Within PBEsol, the band of the scissor of CH2 bonded to C and N (mixed with the antisymmetric deformation of CH3 bonded to C; one mode per cell) at the reacting site after the step O-H* + SiMe3(NEt2) → O-SiMe2(NEt2)* + CH4 on amorphous SiO2 with 4.1 OH per nm² (1.5 nm² cell) (remark: not checked against measurements; one small patch, and a learned potential made the glass; the product may have lower forms) is found to have an infrared intensity (per cell, field normal to the surface) of 0.0 km/mol.
Within HSE06 on r²SCAN+rVV10 geometries, N-doped Pca2₁ Hf$_{0.5}$Zr$_{0.5}$O$_2$ with N substituting on 3.12% of the anion sublattice and compensating O vacancies on 1.56% of O sites ((111) film at +2% biaxial strain, one quasi-random Hf16Zr16O61N2 cell) (remark: not checked against measurements) is found to have a calculated band gap (counting any defect levels) of 4.63 eV.
Nickel replacing silicon in sinoite (Si$_2$N$_2$O) (charge +1, spin 5/2, about C1 symmetry, nucleus: N with 2 Si at 1.75 Å and 1 Ni at 1.89 Å, 1.89 Å from the atom with the most spin, mean of 2 alike) was studied in HSE06, where its principal ¹⁴N hyperfine value (smallest in size) equals 4.42 MHz, its principal ¹⁴N hyperfine value (middle in size) equals 8.88 MHz, its principal ¹⁴N hyperfine value (largest in size) equals 23.9 MHz and its core-polarization part of the isotropic ¹⁴N hyperfine coupling equals -7.52 MHz.
Hf/C co-doped Al$_{0.75}$Sc$_{0.25}$N (4.17% Hf on metal sites, 4.17% C on anion sites) constrained to the flat-layered hexagonal geometry (stress-free, one quasi-random Al34Sc12Hf2C2N46 cell) was studied in r²SCAN+rVV10, where its mean Bader charge of Al equals 2.51 e, its mean Bader charge of Sc equals 1.88 e, its mean Bader charge of Hf equals 2.31 e, its mean Bader charge of N equals -2.32 e and its mean Bader charge of C equals -2.84 e.
Silicon replacing yttrium adjacent to aluminum replacing yttrium in cubic Y$_2$O$_3$ [Ia$\bar{3}$] (in its lowest form at each charge) was studied in HSE06 (remark: its two charges lie on unlike sites or axes; not checked against measurements), where its transition level above the valence band top at a hydrostatic volume change of -1.5% (+1/-1) equals 4.937 eV, its transition level above the valence band top at a hydrostatic volume change of +1.5% (+1/-1) equals 4.699 eV, its transition level above the valence band top at -2% biaxial strain in the (001) plane in the most favourable orientation (+1/-1) equals 5.010 eV, its transition level above the valence band top at +2% biaxial strain in the (001) plane in the most favourable orientation (+1/-1) equals 4.629 eV, its transition level above the valence band top at -1% strain under uniaxial stress along [110] in the most favourable orientation (+1/-1) equals 4.868 eV and its transition level above the valence band top at +1% strain under uniaxial stress along [110] in the most favourable orientation (+1/-1) equals 4.795 eV.
Cu on Si's site in 3C-SiC [F-43m] (3C polytype, charge -2, spin 1/2, about C1 symmetry, nucleus: C with 3 Si at 1.80 to 1.82 Å and 1 Cu at 2.04 Å, 2.04 Å from the atom with the most spin) was studied in PBEsol on HSE06 geometries, where its isotropic ¹³C hyperfine coupling a equals 10.9 MHz, its axial ¹³C hyperfine coupling b (A∥ = a + 2b) equals 8.00 MHz and its net spin on the atom (in its Voronoi cell) equals 0.088 electrons.
Within PBEsol, the band of the Si-N stretch of NH2 bonded to Si (3 modes per cell) at the reacting site after the step N-H* + HfBr4 → N-HfBr3* + HBr on β-Si$_3$N$_4$(0001) with surface densities of 6.0 nm⁻² for NH$_2$ and 6.0 nm⁻² for NH (1.5 nm² cell) (remark: not checked against measurements; the product may have lower forms; less sure, as it couples to atoms that were held) is found to have an infrared intensity (per cell, field normal to the surface) of 83 km/mol.
A missing arsenic atom adjacent to silicon replacing gallium in zinc-blende GaAs [F$\bar{4}$3m] (charge +1, spin 1/2, about Cs symmetry, nucleus: Si with 3 As at 2.39 Å, part of the defect and with the most spin) was studied in HSE06 (remark: this charge is never the stable one; the isotropic part lacks core polarization), where its isotropic ²⁹Si hyperfine coupling a equals -544 MHz and its axial ²⁹Si hyperfine coupling b (A∥ = a + 2b) equals -43.8 MHz.
Within HSE06, Cd on Ga's site next to F on N's site in wurtzite GaN [P63mc] (charge 0, spin 1/2, about C1 symmetry, nucleus: N with 4 Ga at 1.95 to 1.96 Å, 1.96 Å from the atom with the most spin) (remark: this charge is never the stable one) is found to have a net p spin on the atom (in its PAW sphere) of 0.017 electrons.
Within DD-PBE0 on r²SCAN geometries, amorphous Al$_2$SiO$_5$ with one added Co atom (charge +3, Fermi level at mid-gap, mean over cells' lowest sites) (remark: not checked against measurements; a learned potential made the glass; charge or spin leaves the guest in some cells; an electronic state is unsure; this method may prefer other sites) is found to have a solution energy (against a free Co atom) of -0.85 eV.
the gas-phase dissociation SbCl2(OSiMe3)⁺ → SbCl2⁺ + OSiMe3 was studied in ωB97M-V//ωB97X-D3(BJ) (remark: not checked against measurements), where its dissociation energy at 0 K equals 2.97 eV.
hydrogen interstitial defect in amorphous In-Sn-Zn oxide of metal composition In:Sn:Zn = 4:1:1 (150-atom sample no. 1) was studied in r2SCAN (remark: a learned potential made the glass; the activation energy is too high, to judge by measurements on In-Ga-Zn oxides), where its long-range migration barrier from the deepest site (charge +1) equals 1.19 eV.
Within r²SCAN+rVV10//rev-vdW-DF2, the reaction Ni(tmeda)Cl2* + SiH3* → Ni(tmeda)Cl* + SiH3Cl* on Ni/Si-terminated NiSi(010) (axes b < a < c) (tmeda: tetramethylethylenediamine) (remark: this method puts whole depositions too far uphill; a pose with a barely broken bond is lower) is found to have a reaction energy (each species adsorbed separately) of -0.21 eV.
Within optB88-vdW//rev-vdW-DF2, CH3 adsorbed on Si-terminated PtSi(011) (axes b < a < c) precovered with 6.3 Cl per nm² (1.58 nm² cell) (remark: the same calculation in rev-vdW-DF2 missed its lab check on clean surfaces; the surface itself rearranges) is found to have an adsorption energy (negative if bound) of -1.81 eV and a change in adsorption energy from the clean surface (positive if weaker) of 1.18 eV.
Within r2SCAN, an O atom (bonded to 2 In and 2 Zn; 3.70 Å from the defect) at an O vacancy (charge 0; the missing O was bonded to 2 In and 1 Zn; nearest metals In at 2.0 Å, In at 2.1 Å, Zn at 2.6 Å, Zn at 2.8 Å and Zn at 3.4 Å) in amorphous In-Zn oxide (In:Zn = 1:3) (remark: not checked against measurements; a learned potential made the glass; it may ionize in a larger cell; with the core hole its sign may differ) is found to have an initial-state O 1s binding-energy shift (relative to its element's mean in the defect-free film) of 0.46 eV and an initial-state O 1s binding-energy shift (relative to the same atom without the defect) of -0.07 eV.
Within r²SCAN+rVV10, indium-doped HfO$_2$ in the polar Pca2_1 phase, In on 6.25% of cation sites with compensating V_O on 1.56% of O sites ((111) film at +2% biaxial strain, one quasi-random Hf30In2O63 cell, lowest unconstrained path found for polarization reversal in 32 formula units) is found to have a volume per cation site (at the transition state) of 33.70 Å³ and a calculated band gap (at the transition state) of 4.03 eV.
A Cl atom (in Cl3MoO; bonded to Mo; one of 2 alike) of reacted MoOCl4 (split into Cl3MoO (on Ir and O) and Cl (on Ir)) on p(2×2)-O/Ir(111) (0.25 ML, fcc hollow) (coverage 0.98 per nm²) was studied in r²SCAN ΔSCF on r²SCAN+rVV10 geometries (remark: its lab check passed, but had no case like this; other products may be lower), where its core-level Cl 2p3/2 binding energy (from the Fermi level, calibrated to one measured line) equals 197.80 eV.
Within HSE06 on r²SCAN+rVV10 geometries, wurtzite AlN alloyed with In and Gd at 16.7% and 16.7% of the cation sites, respectively (stress-free, one quasi-random Al32In8Gd8N48 cell) (remark: this method missed its lab check; 4f levels left out) is found to have a calculated band gap (counting any defect levels) of 3.31 eV.
Within LAK on r²SCAN geometries, ZnO (P63mc) with Nb on 1.39% of the Zn sites (5.9×10²⁰ cm⁻³) (periodic array of neutral dopants, at the undoped r2SCAN lattice, site symmetry m, no spin-orbit coupling) (remark: not checked against measurements; another form is close in energy, and other methods may prefer it) is found to have a shift on doping of the lowest level into which the valence band edge splits (majority spin) of -0.295 eV, a spectral weight of the lowest level into which the valence band edge splits (majority spin) of 16 %, a shift on doping of the second-lowest level into which the valence band edge splits (majority spin) of 0.050 eV and a spectral weight of the second-lowest level into which the valence band edge splits (majority spin) of 74 %.
Within HSE06-D3(BJ)//r²SCAN+rVV10 with a ωB97M-V cluster correction, the etch step (*Ge)2Ge(OH)2 + H2O(g) → (*Ge)Ge(OH)3 + *GeH (H2O breaking the Ge-Ge back bond; once the site has reacted with 1 H2O) on (2×1) Ge(100) with one hydrogen atom chemisorbed on each atom of the surface dimers (1.28 nm² cell) (remark: r2SCAN+rVV10 missed its lab check on barriers) is found to have an activation barrier (from the adsorbed state) of 1.73 eV, a transition-state energy (relative to the separated reactants) of 1.27 eV and a reverse barrier of 1.11 eV.
the reaction 5 Ti(N(CH$_3$)$_2$)4(g) + 3 SiH$_3$CH$_3$(g) → Ti$_5$Si$_3$(s) + 20 CH$_3$NCH$_2$(g) + 13 H$_2$(g) + 3 CH$_4$(g) was studied in CCSD(T) with measured sublimation enthalpies and rev-vdW-DF2's formation energy of the solid, where its reaction enthalpy at 298 K equals 22.21 eV.
An O atom (bonded to 3 Ga; to 4 Ga without the defect; 2.91 Å from the defect) at interstitial H (charge -1; as a hydroxyl; nearest metals Ga at 2.4 Å, In at 2.6 Å, Ga at 2.7 Å, Ga at 2.8 Å and Ga at 3.1 Å) in amorphous In-Ga-O with In:Ga = 1:2 was studied in LAK on r²SCAN geometries (remark: such values missed their lab check; a learned potential made the glass; metals trap two of the electrons, and in HSE06 such forms are almost never as stable as charge +1; includes a lasting rearrangement of the glass), where its quadrupole coupling C_Q of ¹⁷O equals 4.60 MHz.
an adsorbed Mo monomer on Cu(111) with a quarter monolayer of Mo alloyed into the top layer was studied in r²SCAN+rVV10 (remark: not checked against measurements; functionals disagree on its spin; the added element's arrangement is assumed), where its hopping diffusion barrier in the easiest direction equals 0.483 eV and its barrier for exchange with a surface atom equals 0.722 eV.
Within ωB97X-D3(BJ), gaseous Cu(dmae)2 (name: bis(2-dimethylaminoethoxo)copper) is found to have a Cu-O distance (center to ligand) of 1.878 Å, a Cu-N distance (center to ligand) of 2.064 Å, a N-Cu-N angle of 179 degrees, a smallest N-Cu-O angle of 87 degrees, a largest N-Cu-O angle of 93 degrees and a O-Cu-O angle of 176 degrees.
Within r2SCAN, iridium replacing cobalt in CoSi$_2$ [Fm$\bar{3}$m] (rich limits set by the pure elements or spontaneous vacancies, ignoring other compounds) (remark: not checked against measurements) is found to have a solution energy (Co-rich, Ir from bulk Ir) of -0.16 eV and a solution energy (Si-rich, Ir from bulk Ir) of -1.39 eV.
The reaction Si-F + H2S → Si-SH + HF of one molecule with one Si-F bond in amorphous silicon oxyfluoride (SiOF) whose F atomic fraction is 7% (represented by Si$_{36}$F$_8$O$_{68}$) (at one 1.58 Å bond picked as typical, with the attacked Si bonded to F at 1.58, O at 1.60, O at 1.60 and O at 1.62 Å, and the leaving F to 1 Si) was studied in r²SCAN+rVV10 (remark: the glass is a bond-switching model), where its zero-point correction to the energy of the molecule beside the bond before it reacts (relative to the free gas and the empty glass) equals 0.05 eV, its zero-point correction to the transition-state energy (relative to the free gas and the empty glass) equals -0.01 eV and its zero-point correction to the reaction energy (from the free gas and the empty glass, with the by-product removed to the gas) equals 0.03 eV.
gaseous tBuNH2 (name: tert-butylamine) was studied in binary-encounter-Bethe (BEB) theory on G0W0 levels//ωB97X-D3(BJ) (remark: this method missed its lab check), where its peak total electron-impact ionization cross section equals 14.5 Å².
An O atom (of a hydroxyl; neighbours Ga at 1.88 Å (which has 4 O), Ga at 1.92 Å (4 O); H at 0.976 Å; 0.98 Å from the defect) at an O vacancy holding two H (charge +2; as one H on metal and a hydroxyl; the missing O was bonded to 3 Ga; nearest metals Ga at 1.8 Å, Ga at 1.9 Å, Ga at 2.3 Å, Ga at 3.0 Å and Ga at 3.7 Å) in amorphous Ga2O3 was studied in HSE06 ΔSCF on r²SCAN geometries (remark: a learned potential made the glass; without the cell's charged background, about 0.2 eV higher per unit of positive charge), where its core-level O 1s binding-energy shift (relative to its element's mean in the defect-free film) equals 2.11 eV.
An O atom (bonded to 3 In and 1 Zn; 2.93 Å from the defect) at an O vacancy with one H 2.3 Å away (charge -1; as H on metal; the missing O was bonded to 1 In and 3 Zn; the metals nearest to the vacant site are In at 1.5 Å, Zn at 1.7 Å, Zn at 1.9 Å, Zn at 2.4 Å and Zn at 3.4 Å) in amorphous In-Zn-O with In:Zn = 1:1 was studied in r2SCAN (remark: such values missed their lab check; a learned potential made the glass; it may ionize in a larger cell; metals trap two of the electrons, and in HSE06 such forms are almost never as stable as charge +1), where its quadrupole coupling C_Q of ¹⁷O equals 2.96 MHz and its field-gradient asymmetry η equals 0.42.
The reaction B-C + CH3OH → B-OCH3 + H-C of one molecule with one B-C bond in amorphous SiBCN with 8% H (modelled as Si28B24N54C8H10) (at one 1.6 Å bond picked as typical, with the attacked B bonded to 2 N and 1 C, and the leaving C to 4 B at angles of 108°, 118° and 119° to the bond) was studied in PBE0-D3(BJ) on r²SCAN+rVV10 geometries (remark: the glass is a bond-switching model; this glass's gap and easiest reactions may be those of defects), where its calculated gap of the cell at Γ (before the molecule comes) equals 3.82 eV, its calculated gap of the cell at Γ (with the molecule beside it, before it reacts) equals 3.84 eV, its calculated gap of the cell at Γ (at the transition state) equals 3.79 eV and its calculated gap of the cell at Γ (in the product) equals 3.83 eV.
Strontium replacing zirconium adjacent to niobium replacing zirconium in monoclinic ZrO$_2$ [P2$_1$/c] (charge -1, atom: O with 1 Nb at 1.84 Å, 1 Zr at 2.18 Å and 1 Sr at 2.35 Å, 1.8 Å from the defect) was studied in r²SCAN ΔSCF (remark: such values missed their lab check), where its core-level O 1s binding-energy shift (relative to the same site in the perfect crystal) equals -0.06 eV, its core-level O 1s binding-energy shift (relative to the mean over O's sites in the perfect crystal) equals -0.29 eV, its initial-state part of the O 1s shift (relative to the same site in the perfect crystal) equals 0.10 eV and its final-state (screening) part of the O 1s shift (relative to the same site in the perfect crystal) equals -0.16 eV.
Within DD-PBE0 on HSE06 geometries, an oxygen self-interstitial adjacent to titanium replacing indium in bixbyite In$_2$O$_3$ (charge +2, spin 1/2, on the In site with 6 O at a mean 2.19 Å, about C1 symmetry, nucleus: In with 6 O at 2.08 to 2.29 Å, 3.21 Å from the atom with the most spin) (remark: the isotropic part lacks core polarization) is found to have an isotropic ¹¹⁵In hyperfine coupling a of -16.8 MHz and an axial ¹¹⁵In hyperfine coupling b (A∥ = a + 2b) of -0.33 MHz.